DFT results

AlGaP2 [Cm] / r2SCAN / volume 20.8 Å³ per atom
A15 Ta$_{3}$Au / PBEsol / crystallographic density D$_{x}$ 17.71 g/cm3 / nearest-neighbor distance averaged over all atoms 2.665 Å / cell length a 5.176 Å / mean nearest-neighbour (NN) distance of tantalum for a coordination number of 14 3.008 Å; vs observed: a = 5.224 Å (A15)